First-principles data

Calculations on a freestanding sheet of Sn2GeSe6 (space group C2/m) (1 layer) with r2SCAN yield an ionization energy of 6.1 eV.
Calculations on a freestanding sheet of PbBi2Te4 with r2SCAN yield an ionization energy of 5.6 eV.
With PBEsol, we obtain for In2NP(110) (space group Pmc21) (6.6 Å film) an ionization energy of 5.3 eV.
With PBE+D3(BJ), we obtain for β-Ge3N4(0001) (space group P63/m) (7.7 Å film) an ionization energy of 6.0 eV.
With WC, we obtain for the (100) surface of Sr2TiSnO6 (space group I4/m) (11.2 Å film) an ionization energy of 6.3 eV.
Calculations on Zn3SSe2(10-10) (space group P63mc) (6.9 Å film) with RPBE+U yield an ionization energy of 5.8 eV.
With LDA, we obtain for the (0001) surface of ScInO3 (space group R-3) (14.4 Å film) an ionization energy of 6.6 eV.
With HSE06@PBE, we obtain for a freestanding sheet of AsSbSTe2 (under +1.5% of biaxial strain in its plane) (remark: doubtful) an ionization energy of 6.1 eV.
With LDA, we obtain for ordered Zr0.5Ti0.5O2(001) (space group P2/c) (10.2 Å film) an ionization energy of 6.2 eV.
With PBEsol, we obtain for RbO(100) (space group Immm) (8.3 Å film) an ionization energy of 1.9 eV.
With PBEsol+D3(BJ), we obtain for a (110) thin film of InSb (about 14 Å thick) an ionization energy of 4.4 eV.
Calculations on the (100) surface of HfZrO4 (space group Pmmn) (5.4 Å film) with PBEsol yield an ionization energy of 4.7 eV.